Computed values

Hf1 O6 Sc1 Ta1 (space group P42nm), +3% [100] uniaxial strain | evGW0@r2SCAN | calculated band gap: 5.40 eV